DFT results

crystal; system; method; remark; result
interstitial O near the interface of amorphous Al2O3 on amorphous InGaZn4O7; 1.4 Å into the amorphous Al2O3 from interface 2, bonded to 2 Al + 1 In at charge +1, bonded to 2 Al + 1 In at charge -2, Fermi level at the VBM of amorphous InGaZn4O7, against O2 molecules; HISS; "one site in one model; the defect moves or rebonds away from this site; its depth differs with its charge; not checked against measurements"; "formation energy (charge -1) 3.54 eV; formation energy (charge -2) 5.12 eV"
W on Hf's site near the interface of amorphous HfO2 on amorphous InGa3Zn2O8; 0.6 Å into the amorphous HfO2 from interface 2, at a site bonded to 6 O, Fermi level at the VBM of amorphous InGa3Zn2O8, against bcc W and hcp Hf; r2SCAN; "one site in one model; not checked against measurements"; "formation energy (charge +2) 1.07 eV; formation energy (charge +1) 3.10 eV"
Mo(NH3)(CO) adsorbed on Mo/N-terminated β-Mo2N(001); -; r²SCAN+rVV10//rev-vdW-DF2; the same calculation in rev-vdW-DF2 missed its lab check; formation energy (against Mo(s), CH4(g), H2O(g), NH3(g) and H2(g)) 1.31 eV
Ti(cyclo[CCHCHCHCHCH])(C6H6) adsorbed on Si-terminated C49-TiSi2(021) (axes a < c < b); -; rev-vdW-DF2; this method missed its lab check; formation energy (against Ti(s), CH4(g) and H2(g)) 10.73 eV
interstitial oxygen in amorphous indium gallium zinc oxide (In:Ga:Zn = 3:1:1); at a site where it rests at charge 0 as a peroxide ion, with O bonded to Ga at 1.97 Å, In at 2.19 Å, and O bonded to Zn at 2.01 Å, In at 2.20 Å, Fermi level at the conduction band minimum, against ½O2; DD-PBE0; "a learned potential made the glass; not checked against measurements, and a related check on crystals missed; a single hole may be bound too weakly; one site in one model; a lower form of another sort isn't counted"; formation energy (charge -1) 0.87 eV
CHCHCHCHCH adsorbed on the Si-terminated NbSi₂(101̄2) surface; -; r²SCAN+rVV10//rev-vdW-DF2; the same calculation in rev-vdW-DF2 missed its lab check; formation energy (against CH4(g) and H2(g)) 5.46 eV
interstitial oxygen in amorphous indium gallium zinc oxide (In:Ga:Zn = 2:1:2); average over sites, Fermi energy at the conduction band bottom, with respect to ½O₂; HSE06 (relaxed in HSE06); "a learned potential made the glass; not checked against measurements, and a related check on crystals missed"; "formation energy (charge 0) 0.88 eV; formation energy (charge -1) 0.58 eV; formation energy (charge -2) -0.62 eV"
interstitial oxygen in amorphous indium gallium zinc oxide (In:Ga:Zn = 3:2:1); at a site where it rests at charge 0 as a peroxide ion, with O bonded to In at 2.14 Å, In at 2.14 Å, and O bonded to Zn at 1.96 Å, In at 2.24 Å, Zn at 2.30 Å, Fermi level at the conduction band minimum, against ½O2; HSE06; "a learned potential made the glass; not checked against measurements, and a related check on crystals missed; one site in one model"; "formation energy (charge 0) 1.21 eV; formation energy (charge -2) -0.91 eV"
Ru(CH₂CHCH)/Ru(0001) adsorption system; -; optB88-vdW//rev-vdW-DF2; the same calculation in rev-vdW-DF2 missed its lab check; formation energy (against Ru(s), CH4(g) and H2(g)) 3.45 eV
Al(Me-amd)(CH3) adsorbed on Ni(111); Me-amd: N,N'-dimethylacetamidinate; r²SCAN+rVV10//rev-vdW-DF2; the same calculation in rev-vdW-DF2 missed its lab check; formation energy (against Al(s), CH4(g), NH3(g) and H2(g)) 2.51 eV
substitutional nitrogen impurity (N_O) in amorphous In-Ga-Zn-O of composition In:Ga:Zn = 5:1:6; nearest neighbors of the original O atom: In (2.03 Å), Zn (2.05 Å), In (2.09 Å), Zn (2.44 Å), EF = EC, vs. ½N₂ and ½O₂; DD-PBE0; "a learned potential made the glass; not checked against measurements, and a related check on crystals missed; one site in one model"; "formation energy (charge +1) 5.35 eV; formation energy (charge -1) 4.09 eV"
N_O defect in a-Ga-Zn-O (Ga/Zn = 2/1); relative to half a molecule each of N₂ and O₂, electron chemical potential at the CBM, O site originally bonded to Ga at 1.86, 1.92 and 2.02 Å; r2SCAN; "a learned potential made the glass; not checked against measurements, and a related check on crystals missed; one site in one model; includes a lasting rearrangement of the glass"; formation energy (charge +1) 5.97 eV